Task: estimate the SOGGA result for TeTi2 [#194].
Answer: formation energy -0.36 eV atom⁻¹

Q: What does M06-2X give for Ba2GeO6Ti [#225]?
A: The calculated energy band gap is 7.77 eV.